Simulation summary

| formula | symmetry | system | measured | method | result |
|---|---|---|---|---|---|
| Sn2La2O7 pyrochlore | - | - | band gap = 4.3 eV (pyrochlore) | evGW0 | computed band gap 5.16 eV |
| ZnAu2AlF7 (zinc gold aluminum fluoride) | Imma | - | - | r²SCAN | density 7.24 g/cm³; energy above competing phases 203 meV/atom; cohesive energy 3.82 eV/atom |
| MgSiAsP | I212121 | - | - | DD-RSH-CAM with spin-orbit coupling | computed excess of the least direct gap over the band gap by DD-RSH-CAM 0.00 eV |
| Cs3AgSe2 (cesium silver selenide) | R-3c | neutral Ag vacancy defect (v(Ag)), under silver-rich conditions | - | r2SCAN+rVV10 | formation energy 1.30 eV |